Computed values

## thermal ALD of Pt on Pt(111) from Pt(CH2CHCH2)2, then CH3CH(CH3)OH, doses: 10 Pa for 2 s then 100 Pa for 10 s, with 5 s purges
a mean-field microkinetic model on r²SCAN+rVV10//rev-vdW-DF2 (worse than guessing on published processes) results
remark: this model missed its lab check; the precursor already loosens a ligand as it lands; the model has no sink for the precursor's carbon, so any that stays limits growth; no growth of Pt, with solid C favoured; that may be false, as this functional puts deposition too far uphill; a gap in growth may be false, as a full layer can jam in the model
net Pt growth per cycle (300 °C): 0.00 atoms/nm²